Calculated properties

When Hf<sub>2</sub>ZnGa<sub>5</sub> (Cmmm) is calculated with PET-MAD-S 1.6 (machine-learned potential), the lowest optical-branch frequency at the BZ center (negative for an imaginary mode) is -66.14 cm⁻¹.
We ran PET-OMAD-S (machine-learned potential) on HfTiGe<sub>2</sub>Si<sub>2</sub> (C2) and found that its lowest optical-branch frequency at the BZ center (negative for an imaginary mode) is 115.6 cm⁻¹.
When Cs<sub>3</sub>Rb<sub>2</sub>CuSb<sub>2</sub> (R-3m) (+3% shear strain between [0001] and [11-20]) is calculated with DFT-r2SCAN, the lowest optical-branch frequency at the BZ center (negative for an imaginary mode) is 32.00 cm⁻¹, the one-third of the trace of the high-frequency dielectric tensor is 6.066 and the directionally averaged long-wavelength refractive index is 2.463.
When BaO<sub>2</sub> (Cmcm) is calculated with DFT-PBEsol, the lowest optical-branch frequency at the BZ center (negative for an imaginary mode) is 91.89 cm⁻¹, the one-third of the trace of the high-frequency dielectric tensor is 3.173 and the directionally averaged long-wavelength refractive index is 1.781. In the lab, BaO2 (I4/mmm) shows a refractive index of 1.775 (at 589 nm, middle principal value).
When Cr<sub>3</sub>MnAl<sub>2</sub> (P4mm) is calculated with DFT-r2SCAN, the lowest optical-branch frequency at the BZ center (negative for an imaginary mode) is 164.8 cm⁻¹.
When Ag<sub>2</sub>Ga<sub>2</sub>GeO<sub>6</sub> (C2/m) (at 9 GPa) is calculated with DFT-PBEsol, the lowest optical-branch frequency at the BZ center (negative for an imaginary mode) is 50.73 cm⁻¹.
We ran DFT-r2SCAN on zincblende InP (+1.8% shear strain between [001] and [110]) and found that its lowest optical-branch frequency at the BZ center (negative for an imaginary mode) is 294.1 cm⁻¹.
When LaRhGe (I41md) is calculated with DFT-PBEsol, the lowest optical-branch frequency at the BZ center (negative for an imaginary mode) is 26.24 cm⁻¹.
When Rb<sub>2</sub>InLuS<sub>4</sub> (P2/m) is calculated with DFT-r2SCAN, the lowest optical-branch frequency at the BZ center (negative for an imaginary mode) is 59.60 cm⁻¹, the one-third of the trace of the high-frequency dielectric tensor is 4.867 and the directionally averaged long-wavelength refractive index is 2.206.
We ran r2SCAN+D3(BJ) on HfTiSe6 (Pm) (on the lattice of HfTiS6) and found that its lowest optical-branch frequency at the BZ center (negative for an imaginary mode) is 58.94 cm⁻¹.
When ordered ZnSe<sub>0.4</sub>Te<sub>0.6</sub> (I-4m2) is calculated with DFT-r2SCAN, the lowest optical-branch frequency at the BZ center (negative for an imaginary mode) is 45.39 cm⁻¹, the one-third of the trace of the high-frequency dielectric tensor is 7.362 and the directionally averaged long-wavelength refractive index is 2.713.
We ran PET-OMAD-S+D3(BJ) (machine-learned potential) on CdTiSeO<sub>6</sub> (P312) (on the lattice of CdTiTeO6) and found that its lowest optical-branch frequency at the BZ center (negative for an imaginary mode) is 91.57 cm⁻¹.